Formula; Symmetry; Functional; Remark; Result
InPt4Y; F-43m; PBEsol; -; "Drude plasma energy (mean over directions) 3.476 eV; resistivity times mean free path, ρλ (mean over directions) 15.43 10⁻¹⁶ Ω m²; Poisson's ratio (Hill average) 0.339; longitudinal speed of sound in a polycrystal 4.245 km/s; transverse speed of sound in a polycrystal 2.095 km/s; elastic Debye temperature 267.9 K"
AgCu4In; F-43m; PBEsol; -; "Drude plasma energy (mean over directions) 6.945 eV; resistivity times mean free path, ρλ (mean over directions) 9.201 10⁻¹⁶ Ω m²; Poisson's ratio (Hill average) 0.349; longitudinal speed of sound in a polycrystal 4.444 km/s; transverse speed of sound in a polycrystal 2.141 km/s; elastic Debye temperature 298.4 K"
Cu4HfPt; F-43m; r²SCAN; doubtful: two programs disagree under PBEsol; "Drude plasma energy (mean over directions) 2.828 eV; resistivity times mean free path, ρλ (mean over directions) 28.44 10⁻¹⁶ Ω m²"
Ba3InO; Pm-3m; PBEsol; -; "Drude plasma energy (mean over directions) 3.327 eV; resistivity times mean free path, ρλ (mean over directions) 15.95 10⁻¹⁶ Ω m²; Poisson's ratio (Hill average) 0.292; longitudinal speed of sound in a polycrystal 3.245 km/s; transverse speed of sound in a polycrystal 1.758 km/s; elastic Debye temperature 184.3 K"
TiV4W; F-43m; PBEsol; -; "Drude plasma energy (mean over directions) 3.471 eV; resistivity times mean free path, ρλ (mean over directions) 8.956 10⁻¹⁶ Ω m²; Poisson's ratio (Hill average) 0.401; longitudinal speed of sound in a polycrystal 5.546 km/s; transverse speed of sound in a polycrystal 2.257 km/s; elastic Debye temperature 315.7 K"
AlAu2; I4/mcm; PBEsol; -; "Drude plasma energy (mean over directions) 6.520 eV; Drude plasma energy (in the basal plane) 5.348 eV; Drude plasma energy (along c) 8.387 eV; resistivity times mean free path, ρλ (mean over directions) 14.35 10⁻¹⁶ Ω m²; resistivity times mean free path, ρλ (in the basal plane) 20.09 10⁻¹⁶ Ω m²; resistivity times mean free path, ρλ (along c) 9.128 10⁻¹⁶ Ω m²"
AuCa2NNi; P4/mmm; r²SCAN; -; "Drude plasma energy (mean over directions) 3.169 eV; Drude plasma energy (in the basal plane) 2.488 eV; Drude plasma energy (along c) 4.212 eV; resistivity times mean free path, ρλ (mean over directions) 23.59 10⁻¹⁶ Ω m²; resistivity times mean free path, ρλ (in the basal plane) 39.12 10⁻¹⁶ Ω m²; resistivity times mean free path, ρλ (along c) 13.15 10⁻¹⁶ Ω m²"
Pt3Sc2Zn; P-3m1; PBEsol; -; "Drude plasma energy (mean over directions) 6.069 eV; Drude plasma energy (in the basal plane) 6.143 eV; Drude plasma energy (along c) 5.918 eV; resistivity times mean free path, ρλ (mean over directions) 9.553 10⁻¹⁶ Ω m²; resistivity times mean free path, ρλ (in the basal plane) 9.289 10⁻¹⁶ Ω m²; resistivity times mean free path, ρλ (along c) 10.13 10⁻¹⁶ Ω m²"